Calculated properties

Q: What does DFT-r2SCAN give for LiTlZnF4 (#11)?
A: The V/N is 14.7 A^3/atom.

Task: estimate the r2SCAN+U shifted to the HSE06 gap result for FeGa2SnO6 (P1).
Answer: zero-frequency electronic refractive index 2.01, electronic dielectric constant 4.06, 589 nm refractive index 2.06, optical anisotropy Δn in the long-wavelength limit 0.037, refractive-index anisotropy at 589 nm 0.044 and optical absorption edge at 1 μm⁻¹ (direct transitions only) 3.25 eV

Task: estimate the DFT-r2SCAN result for SrPd2As2 (#139).
Answer: avg. Bader vol. (Sr) 18.3 Å³, avg. Bader vol. (Pd) 20.2 Å³ and avg. Bader vol. (As) 20.8 Å³

Q: What does DFT-r2SCAN give for VCrMn2 (P4/mmm)?
A: The μ0M is 0.20 T and the spin polarization of the density of states at the Fermi level is 71 %.